Simulation summary

According to transition-state theory on optB88-vdW//r2SCAN+rVV10, the reaction Mo(NtBu)2(NMe2)* + H2 → MoH(NtBu)(NHtBu)(NMe2)* on amorphous WO3 with 4.1 OH per nm² (a model of tungsten's native oxide), carrying the product of O-H* + Mo(NtBu)2(NMe2)2 → O-Mo(NtBu)2(NMe2)* + HNMe2 (A = 1.46 nm², P = 10 Pa) (remark: not checked against measurements; one patch of a glass that a learned potential made; the precursor's own reaction is doubtful; with estimated vibrations) has a log10 of the first-order rate constant for reaction of the adsorbed species, in s⁻¹, at 250 °C of -5.2.
According to r2SCAN+rVV10, dimethylbis(methylcyclopentadienyl)hafnium adsorbed on a full inhibitor layer of acetylacetone (enol) (bound by Hacac + OH* → C5H7O2* + H2O; 3.3 per nm²), less one molecule per cell, on OH-terminated amorphous HfO$_{2}$ (6.7 OH nm⁻²) (1.19 nm² surface unit cell) (remark: not checked against measurements; one patch of a glass that a learned potential made) has an E$_{ads}$ of the molecule (negative = bound) of -0.70 eV.
At the r2SCAN+rVV10 level, the reaction Ru(chd)(CO)3 → Ru(chd)(CO)2* + CO* (Ru(chd)(CO)3 = tricarbonyl(1,3-cyclohexadiene)ruthenium) at a full inhibitor layer of 3-hexyne (bound by hexyne → C6H9* + ½ H2; 2.8 per nm²) on TiN(100) (clean surface) (1.78 nm² surface unit cell) (remark: not checked against measurements) shows a reaction energy to the adsorbed products, relative to the separated reactants of 0.56 eV.
According to rev-vdW-DF2//r2SCAN+rVV10, the reaction MoCl5 → MoCl4* + Cl* at a full inhibitor layer of (dimethylamino)dimethyl(octyl)silane (bound by SiMe2(nOct)(NMe2) → SiC12H28N* + ½ H2; 2.6 per nm²) on clean Mo(110) (1.54 nm² surface unit cell) (remark: not checked against measurements; from a constrained structure, not a true saddle) has an energy of the transition state with respect to the separated reactants of -0.45 eV.
According to r2SCAN+rVV10, the reaction [C6H6N]* + MoO2Cl2 → Cl* + [C6H6N]MoO2Cl at a full inhibitor layer of aniline (bound by aniline + OH* → C6H6N* + H2O; 3.6 per nm²), less one molecule per cell, on model of the native oxide film on cobalt, wurtzite CoO(0001) with bridging OH at a surface density of 5.7 nm⁻² (1.40 nm² surface unit cell) (remark: an unconfirmed saddle) has a Bader atomic charge of the Co atom taking part in the reaction, at the transition state of 1.22 e, a Bader atomic charge of the N atom taking part in the reaction, at the transition state of -1.25 e, a Bader atomic charge of the Mo atom taking part in the reaction, at the transition state of 2.26 e and a Bader atomic charge of the Cl atom taking part in the reaction, at the transition state of -0.67 e.
According to transition-state theory on rev-vdW-DF2//r2SCAN+rVV10, the reaction Ru(PhEt)(Et-chd) → Ru(Et-chd)* + PhEt* (Ru(PhEt)(Et-chd) = (1-ethyl-1,4-cyclohexadiene)(ethylbenzene)ruthenium) at a full inhibitor layer of butanethiol (bound by BuSH → C4H9S* + ½ H2; 6.1 per nm²) on clean Cu(111) (A = 1.48 nm², P = 10 Pa) (remark: not checked against measurements; a surface atom is drawn up, over an unknown barrier; from a constrained structure, not a true saddle; its electronic state is in doubt; the final products' energy is unknown; the top may be a constrained point on the way into the layer; with estimated vibrations) has a log10 of the net turnover frequency in s⁻¹ at 150 °C, neglecting competing reactions of -37.0, a log10 of the net turnover frequency in s⁻¹ at 250 °C, neglecting competing reactions of -29.8 and a log10 of the net turnover frequency in s⁻¹ at 350 °C, neglecting competing reactions of -24.9.
At the transition-state theory on r2SCAN+rVV10 level, the reaction RuO4 → RuO3* + O* on TiC(100) (clean surface) (A = 1.21 nm², P = 10 Pa) (remark: this method missed its lab check on sticking probabilities; a structure isn't fully relaxed; with estimated vibrations) shows an Arrhenius parameter E$_{a}$ for the rate constant from the adsorbed state at 250 °C of 1.09 eV, a log10 of the prefactor of the reaction from the adsorbed state in s⁻¹ at 250 °C of 13.3, a log10 of the first-order rate constant for reaction of the adsorbed species, in s⁻¹, at 250 °C of 2.8, a base-10 logarithm of the reverse rate coefficient in s⁻¹ at 250 °C of -5.0 and a log10 of the reactive uptake coefficient at 250 °C of 0.0.
According to transition-state theory on r2SCAN+rVV10, tetrakis(ethylmethylamido)hafnium adsorbed on Cl/NH-terminated β-Si$_{3}$N$_{4}$(0001) (6.0 Cl nm⁻², 6.0 NH nm⁻²) (A = 1.50 nm², P = 10 Pa) (remark: not checked against measurements) has a lg θ$_{eq}$ for molecular adsorption at 250 °C, with no reactions considered of -9.2.
At the r2SCAN+rVV10 level, the reaction O-H* + LaCp3 → O-La(C5H5)2* + CpH (LaCp3 = tris(cyclopentadienyl)lanthanum) at a full inhibitor layer of (dimethylamino)trimethylsilane (bound by SiMe3(NMe2) + H* → SiC3H9* + C2H7N; 2.8 per nm²) on OH-terminated amorphous SiO$_{2}$ (4.1 OH nm⁻²) (1.45 nm² surface unit cell) (remark: not checked against measurements; a spectator ligand has slipped on or left its metal; one patch of a glass that a learned potential made; the slab has a lower form) shows an energy of the transition state with respect to the separated reactants of 2.11 eV, an inhibitor-induced shift in transition-state energy (inhibited minus uninhibited surface, each at its best site) of 3.00 eV and a reaction energy to the adsorbed products, relative to the separated reactants of 1.68 eV.
At the HSE06-D3(BJ)//r2SCAN+rVV10 level, the reaction Ge-H* + MoOCl4 → Ge-Cl* + MoHOCl3 on Si$_{0.5}$Ge$_{0.5}$(100)-2×1 surface with one hydrogen atom bonded to each end of every dimer (1.22 nm² surface unit cell) (remark: r2SCAN+rVV10 missed its lab check on barriers; an electron probably moves on adsorption; its electronic state is in doubt; one random arrangement of the alloy) shows an E$_{TS}$ − E$_{IS}$, with the adsorbed state as initial state (IS) of 0.79 eV.
At the HSE06-D3(BJ)//r2SCAN+rVV10 level, the reaction O-H* + ZnEt2 → O-ZnEt* + C2H6 (ZnEt2 = diethylzinc) at a full inhibitor layer of (dimethylamino)trimethylsilane (bound by SiMe3(NMe2) + H* → SiC3H9* + C2H7N; 2.7 per nm²), less one molecule per cell, on OH-terminated amorphous Al$_{2}$O$_{3}$ (7.2 OH nm⁻²) (1.11 nm² surface unit cell) (remark: not checked against measurements; one patch of a glass that a learned potential made; the slab has a lower form) shows an energy of the transition state with respect to the separated reactants of -0.76 eV, an E$_{TS}$ − E$_{IS}$, with the adsorbed state as initial state (IS) of 0.49 eV, an inhibitor-induced shift in transition-state energy (inhibited minus uninhibited surface, each at its best site) of -0.12 eV, a reaction energy to the adsorbed products, relative to the separated reactants of -2.62 eV and an E(separated products) − E(separated reactants) of -2.18 eV.
At the r2SCAN+rVV10 level, the reaction [C4H7O]* + HfCp2Me2 → Me* + [C4H7O]Hf(C5H5)2Me* (HfCp2Me2 = bis(cyclopentadienyl)dimethylhafnium) at a full inhibitor layer of butanal (bound by butanal → C4H7O* + ½ H2; 3.8 per nm²) on clean Ru(0001) (1.57 nm² surface unit cell) shows a Bader atomic charge of the Ru atom taking part in the reaction, at the transition state of 0.02 e, a Bader atomic charge of the O atom taking part in the reaction, at the transition state of -1.19 e, a Bader atomic charge of the Hf atom taking part in the reaction, at the transition state of 2.20 e and a Bader atomic charge of the C atom taking part in the reaction, at the transition state of -0.30 e.
According to transition-state theory on r2SCAN+rVV10, HfCl4 adsorbed on a full inhibitor layer of aniline (bound by aniline → aniline*; 1.3 per nm²), less one molecule per cell, on clean Ir(111) (1.59 nm² surface unit cell) (remark: not checked against measurements; a better pose may have been missed; with estimated vibrations) has an E$_{a}$(molecular desorption, 250 °C) in the Arrhenius rate law of 2.41 eV, a log10 of the pre-exponential for desorption of the adsorbed molecule without reaction, in s⁻¹, at 250 °C of 17.3, a 150 °C rate constant for desorption as the intact molecule, as log10(k/s⁻¹) of -11.4, a 250 °C rate constant for desorption as the intact molecule, as log10(k/s⁻¹) of -5.9 and a 350 °C rate constant for desorption as the intact molecule, as log10(k/s⁻¹) of -2.2.
According to transition-state theory on r2SCAN+rVV10, H2 adsorbed on AlN(0001), with NH2 on three in four of the top Al atoms and NH3 on the rest, carrying the product of RuCpEt(CO)2 → Ru(C5H5)Et(CO)* + CO (1.00 nm² surface unit cell) (remark: not checked against measurements; the polar slab has an unscreened field; the precursor's own reaction is doubtful) has a log10 of the pre-exponential for desorption of the adsorbed molecule without reaction, in s⁻¹, at 250 °C of 12.3, a 150 °C rate constant for desorption as the intact molecule, as log10(k/s⁻¹) of 12.3, a 250 °C rate constant for desorption as the intact molecule, as log10(k/s⁻¹) of 12.4, a 350 °C rate constant for desorption as the intact molecule, as log10(k/s⁻¹) of 12.3 and a 450 °C rate constant for desorption as the intact molecule, as log10(k/s⁻¹) of 12.3.
At the optB88-vdW//r2SCAN+rVV10 level, the reaction Ge-H* + Hf(NMe2)4 → Ge-Hf(NMe2)3* + HNMe2 (Hf(NMe2)4 = tetrakis(dimethylamido)hafnium) on Ge(100) (2×1) reconstructed surface with every dimer atom capped by one H (1.28 nm² surface unit cell) (remark: r2SCAN+rVV10 missed its lab check on barriers) shows an E$_{TS}$ − E$_{IS}$, with the adsorbed state as initial state (IS) of 0.25 eV and an energy of the transition state with respect to the separated reactants of -0.60 eV.
At the transition-state theory on r2SCAN+rVV10 level, tricarbonyl(trimethylenemethane)ruthenium adsorbed on clean Ta(110) (1.23 nm² surface unit cell) (remark: the adsorbed molecule has a nearly broken bond) shows an E$_{a}$(molecular desorption, 250 °C) in the Arrhenius rate law of 8.42 eV, a log10 of the pre-exponential for desorption of the adsorbed molecule without reaction, in s⁻¹, at 250 °C of 20.3, a 150 °C rate constant for desorption as the intact molecule, as log10(k/s⁻¹) of -80.0, a 250 °C rate constant for desorption as the intact molecule, as log10(k/s⁻¹) of -60.8, a 350 °C rate constant for desorption as the intact molecule, as log10(k/s⁻¹) of -47.8 and a 450 °C rate constant for desorption as the intact molecule, as log10(k/s⁻¹) of -38.4.
At the transition-state theory on HSE06-D3(BJ)//r2SCAN+rVV10 level, the reaction Ru(chd)(CO)2* + H2 → RuH(chd)(CO)2* + H* (with that H on an atom that held the fragment) on amorphous MoO3 with 4.1 OH per nm² (a model of molybdenum's native oxide), carrying the product of Ru(chd)(CO)3 → Ru(chd)(CO)2* + CO (1.46 nm² cell, gas at 10 Pa) (remark: not checked against measurements; a spin crossing wasn't calculated; its electronic state is in doubt; one patch of a glass that a learned potential made; the precursor's own reaction is doubtful; the product can fall back, so it assumes a further step that takes 1 s) shows a log10 of the net turnover frequency in s⁻¹ at 150 °C, neglecting competing reactions of 0.1, a log10 of the net turnover frequency in s⁻¹ at 250 °C, neglecting competing reactions of -0.1, a log10 of the net turnover frequency in s⁻¹ at 350 °C, neglecting competing reactions of -1.6 and a log10 of the net turnover frequency in s⁻¹ at 450 °C, neglecting competing reactions of -2.8.
At the rev-vdW-DF2//r2SCAN+rVV10 level, the reaction Ru(dmpd)2 → Ru(dmpd)* + dmpd* (Ru(dmpd)2 = bis(2,4-dimethylpentadienyl)ruthenium) on clean Pt(111) (1.07 nm² surface unit cell) (remark: not checked against measurements; its electronic state is in doubt) shows a reaction energy to the adsorbed products, relative to the separated reactants of -3.06 eV.
At the transition-state theory on optB88-vdW//r2SCAN+rVV10 level, the reaction AlMe2(OiPr) → AlC4H10O* + CH3* (AlMe2(OiPr) = isopropoxodimethylaluminium) at a full inhibitor layer of butanethiol (bound by BuSH → C4H9S* + ½ H2; 6.1 per nm²), less one molecule per cell, on clean W(110) (A = 1.48 nm², P = 10 Pa) (remark: not checked against measurements; from a constrained structure, not a true saddle; the inhibitors move aside, over an unknown barrier; the reference layer relaxed to a lower form; the top may be a constrained point on the way into the layer; with estimated vibrations) shows a log10 of the first-order rate constant for reaction of the adsorbed species, in s⁻¹, at 250 °C of -0.4.
According to optB88-vdW//r2SCAN+rVV10, Mo(CO)6 adsorbed on Co(0001), with a full layer of H in fcc hollows (0.84 nm² cell) (remark: not checked against measurements) has an E$_{ads}$ of the molecule (negative = bound) of -0.52 eV.
At the r2SCAN+rVV10 level, HfCl4 adsorbed on bare β-Mo2N(001) (1.44 nm² surface unit cell) (remark: r2SCAN+rVV10's magnetism here may be an artefact; the slab has a lower form) shows an adsorption-induced dipole moment per cell, positive if its positive end points away from the surface of -0.20 e Å, a work-function shift on adsorption of 0.25 eV, a ZPVE contribution to the adsorption energy of 0.03 eV and an adsorption entropy ΔS$_{ads}$ at 250 °C and 1 bar, harmonic approximation of -202 J/(mol K).
According to r2SCAN+rVV10, the reaction Si-H* + MoF6 → Si-F* + MoHF5 on fully H-covered 4H-SiC(0001) with one adatom on each top Si site (0.98 nm² surface unit cell) (remark: on the hexagonally stacked one of this polytype's two terraces) has a Si–F bond length of the newly formed bond in the product of 1.60 Å.
According to transition-state theory on r2SCAN+rVV10 (no better than guessing on published processes), the initial uptake of Ge2H6 with no inhibitor on bare Ge(100), with buckled dimers (p(2×2)) versus amorphous SiO2 with 4.1 OH per nm² (precursor at 10 Pa) (remark: this method missed its lab check on sticking probabilities; first steps on ideal surfaces, not a film's selectivity; one patch of a glass that a learned potential made; the limits are for a further step that takes 1 s or no time; the slab has a lower form; this approach missed its lab check on selectivity; uptake on bare Ge is rough) has a lower limit of the log10 uptake rate ratio (bare Ge/SiO$_{2}$) at 600 °C of 6.9 and an upper limit at 600 °C of log10(uptake rate on bare Ge / uptake rate on SiO$_{2}$) of 8.0.